Simulation summary

With r²SCAN, we obtain for In2Ga3As2Sb3 [Cm] (remark: doubtful: the gap is so narrow that the bands may be crossed or inverted) a calculated smallest direct gap of 0.028 eV. Calculations on Cd<sub>2</sub>Zn<sub>4</sub>S<sub>3</sub>Te<sub>3</sub> [Cm, no. 8] (+1% biaxial strain in the (001) plane) with GGA-PBE yield a calculated smallest direct gap of 0.495 eV.